Formula; Symmetry; Theory; Remark; Result
La3 Rh4 Sn4; I-43m, #217; r2SCAN; -; "⟨q_Bader⟩(La) 1.39 e; ⟨q_Bader⟩(Rh) -0.90 e; ⟨q_Bader⟩(Sn) -0.14 e"
C1 Lu1 Na2 O7 P1; P21/m, #11; HSE06; -; calculated E_g 6.36 eV
TlTbSe2; R-3m; r2SCAN+rVV10 shifted to the HSE06 gap; -; "refractive index n (λ → ∞) 2.76; optical permittivity ε_opt 7.60; refractive index at a wavelength of 589 nm 3.03; long-wavelength Δn 0.090; Δn(589 nm) 0.118; E_onset (direct absorption, α = 1/μm) 2.74 eV"
Al1 Ca3; Pnma, #62; r2SCAN; -; bulk modulus B 25 GPa
Co2V2O7; P21/c; r2SCAN+U; -; conduction-band effective mass 19.00 m₀
Bi1 Cu1 O2; C2/m, #12; GW (G0W0 from r2SCAN); -; "quasiparticle weight at the valence band maximum 0.68; quasiparticle residue at the bottom of the conduction band 0.81"
Ca1 Cs2 O6 Pu1; Fm-3m, #225; r2SCAN shifted to the HSE06 gap; -; "α at 589 nm (direct transitions only) 0.00 per μm; limiting efficiency of a 0.5-micrometre-thick solar cell based on the direct absorption spectrum 8.7 %"
Fr2MoF5; P4/mmm; r2SCAN+U; -; largest local spin moment inside an integration sphere 1.72 Bohr magnetons
Ca4PtZn3; Pmm2; r2SCAN; -; "C11 49.8 GPa; C12 29.8 GPa; C13 31.1 GPa; C22 71.6 GPa; C23 31.4 GPa; C33 60.3 GPa"
Ga4 In12 O15 Rh2; Pmn21, #31; r2SCAN; -; E_g (r2SCAN, no SOC) 1.95 eV
Ba1 Ir2 Ni1; R3m, #160; r2SCAN; -; ρ × λ (worst axis) 586 ×10⁻¹⁶ Ω m²
Tl3MnSn2Te6; C2/m; r2SCAN+rVV10; -; "magnetic polarization J 0.12 T; spin polarization at the Fermi level -8 %"
Tl2BeSnF6; P1; r2SCAN; -; "hole effective mass m_h* at 18° from the (001) normal 1.4 m₀; m*_h (13° off [110]) 2.0 m₀; m*_h (16° off [1−10]) 5.0 m₀"
Dy1 Rh2 Si2; I4/mmm, #139; r2SCAN; metallic, and in good metals electrons carry most of the heat; "κ_el at 300 K from the Wiedemann–Franz relation 40 W m⁻¹ K⁻¹; Pugh's ratio B/G 1.73; speed of longitudinal sound waves 5.84 km s⁻¹; transverse acoustic velocity 3.34 km s⁻¹; mean sound velocity v_m 3.71 km s⁻¹; θ_Debye 437 K; theoretical minimum κ_L 1.1 W m⁻¹ K⁻¹"
LiSi2N3; Cmc21; r2SCAN shifted to the HSE06 gap; -; "refractive index along the a axis at 589 nm 2.00; index of refraction along b at a wavelength of 589 nm 1.97; refractive index n_c at 589 nm 2.00"
As2 Ba6 N1 Pd1; P21/c, #14; r2SCAN+rVV10; -; "closest Ba–N contact distance 2.71 Å; closest Ba–Pd contact distance 3.10 Å; closest Ba–As contact distance 3.27 Å"
Cl4 I1 Sb1; P1, #1; r2SCAN+rVV10 shifted to the HSE06 gap; -; "refractive index n (λ → ∞) 2.23; optical permittivity ε_opt 4.96; long-wavelength Δn 1.095; Δn(589 nm) 0.592; E_onset (direct absorption, α = 1/μm) 1.74 eV; calculated absorption onset energy minus bandgap 0.00 eV"
TaSeO5; P1; r2SCAN with spin–orbit coupling; -; "valence-band spin splitting 0.00 meV; CB spin splitting 86 meV"
TlCu2IBr2; P21/m; r2SCAN+rVV10; -; conduction-band effective mass 0.48 m₀
Ca2AgSn5; I-42m; r2SCAN; -; ρ × λ (worst axis) 25.6 ×10⁻¹⁶ Ω m²
Ge1 S3 Y1; P21/c, #14; r2SCAN; -; V/N 22.3 Å^3/atom
Ga1 La6 Pd2; Immm, #71; r2SCAN; -; "orbital-resolved DOS at E_F for La 5d (eV⁻¹ per La atom) 0.98; orbital-resolved DOS at E_F for La 4f (eV⁻¹ per La atom) 0.12; orbital-resolved DOS at E_F for Pd 4d (eV⁻¹ per Pd atom) 0.12; orbital-resolved DOS at E_F for Ga 4s (eV⁻¹ per Ga atom) 0.042; orbital-resolved DOS at E_F for Ga 4p (eV⁻¹ per Ga atom) 0.33"
C1 Co2 Ga2 La2; C2/m, #12; r2SCAN; -; V/N 18.8 Å^3/atom
H2 I2 O3 Pb3; C2/m, #12; r2SCAN; -; "shear modulus 7.4 GPa; Young's modulus of elasticity 19.2 GPa; lateral contraction ratio ν 0.30; density 6.32 g/cm^3; B 13.5 GPa; universal anisotropy index A^U 2.3"